First-principles data

When TaSi4C5 in R3m is calculated with GFN1-xTB (tight binding), the electronic density of states near the Fermi level (within about 0.2 eV) is 0.284 states/eV per atom.

When ZrPb3C4 in Pm (at 3 GPa) is calculated with rev-vdW-DF2, the electronic density of states near the Fermi level (within about 0.2 eV) is 0.264 states/eV per atom.

We ran LAK on bcc indium and found that its electronic density of states near the Fermi level (within about 0.2 eV) is 0.495 states/eV per atom and its average Fermi velocity is 14.28 10⁵ m/s.

We ran PBE on Fe3CoMn3 in Cm (+0.5% (100) biaxial strain) (remark: doubtful) and found that its electronic density of states near the Fermi level (within about 0.2 eV) is 1.537 states/eV per atom.

When K2WBr3I3 in R3m is calculated with RPBE, the electronic density of states near the Fermi level (within about 0.2 eV) is 1.046 states/eV per atom.

When Mg6AuAg in P4/mmm is calculated with LAK, the electronic density of states near the Fermi level (within about 0.2 eV) is 0.315 states/eV per atom.

We ran AM05 on titanium in Fm-3m and found that its electronic density of states near the Fermi level (within about 0.2 eV) is 1.639 states/eV per atom and its average Fermi velocity is 3.553 10⁵ m/s.

We ran rev-vdW-DF2 on Ge2VSbTe5 in P3m1 (+0.5% uniaxial strain along [11-20]) and found that its electronic density of states near the Fermi level (within about 0.2 eV) is 0.445 states/eV per atom, its spin polarisation in the vicinity of the Fermi level is 90.35 %, its highest spin moment of any atom is 2.109 μB, its energy difference ΔE with respect to the unstrained lattice is 0.116 meV per atom and its longitudinal stress in uniaxial tension (+) or compression (−) is 0.304 GPa.